DFT results

HSE gives orthorhombic LiBF4 [Cmcm] an energy of formation of -3.11 eV per atom. In the lab, LiBF4 (orthorhombic) shows a formation enthalpy of -1876 kJ/mol, or -3.241 eV/atom (298.15 K).
r2SCAN+rVV10 gives rhombohedral Li3Y2As2P [R3m] an energy of formation of -1.33 eV per atom.